DFT results

DFT-r2SCAN gives Ni6PtSb (Fm-3m) a shear elastic modulus of 82.8 GPa, a Young's modulus (Y) of 218 GPa, a Poisson's ratio of 0.31, a density ρ of 11.3 g/cm³, a bulk modulus under hydrostatic loading of 196 GPa and an elastic anisotropy (universal index) of 0.37.
DFT-r2SCAN gives V6CrFe (Cmmm) a bulk modulus B of 163 GPa.